DFT results

Formula; Symmetry; System; Functional; Remark; Result
TiRh3In2; Cmmm, no. 65; -; GGA-PBEsol; -; DOS within ~0.4 eV of E_F 0.486 states/eV per atom
MgScNiCu; F-43m, no. 216; Cd-for-Sc substitution (CdSc), 1 of 8 replaced; GGA-PBEsol; -; DOS within ~0.4 eV of E_F 0.603 states/eV per atom
Sr2PtAuN; P4/mmm, no. 123; neutral Au antisite on the Sr site (AuSr), 30 atoms/cell; GGA-PBEsol; -; DOS within ~0.4 eV of E_F 0.406 states/eV per atom
A15 Nb3Ge; -; -; LDA; -; DOS within ~0.4 eV of E_F 1.142 states/eV per atom
Nb3Mo9Al4; P-4m2, no. 115; -; WC; -; DOS within ~0.4 eV of E_F 0.570 states/eV per atom
WAs2; C2/m, no. 12; Sn-for-W substitution (SnW), doped with 25% tin; MS-PBEl; -; DOS within ~0.4 eV of E_F 0.396 states/eV per atom
Ti2VO6; C222, no. 21; -; GGA-PBEsol; -; "DOS within ~0.4 eV of E_F 0.327 states/eV per atom; spin polarization near the Fermi level 67.10 %; max. atomic spin moment m_s 0.566 Bohr magnetons"
ZrCu4Al; F-43m, no. 216; Si-for-Al substitution (SiAl), 1 of 4 replaced; HSE; -; DOS within ~0.4 eV of E_F 0.493 states/eV per atom
Hf3Ni2Ge4; C2/m, no. 12; -; GGA-PBEsol; -; DOS within ~0.4 eV of E_F 0.444 states/eV per atom
Ti4MnSe8; R-3m, no. 166; Sn-for-Ti substitution (SnTi) (site 2 of 2), 1 of 16 replaced; r²SCAN; doubtful; "DOS within ~0.4 eV of E_F 0.423 states/eV per atom; spin polarization near the Fermi level 28.28 %; M_tot per cell 25.57 Bohr magnetons"
NiAg2Ir4; Cm; -; BLYP; -; DOS within ~0.4 eV of E_F 1.194 states/eV per atom
Sc3Pt4In; R-3m, no. 166; neutral Sc antisite on the In site (ScIn), 32 atoms/cell; r²SCAN; -; DOS within ~0.4 eV of E_F 0.500 states/eV per atom